DFT results

Calculations on K2CaZr(C2O4)4·8H2O in I-4 with diffusion Monte Carlo on cohesion (with LDA's fixed nodes, against r2SCAN) yield a DMC correction to E$_{coh}$ of -0.04 eV atom⁻¹.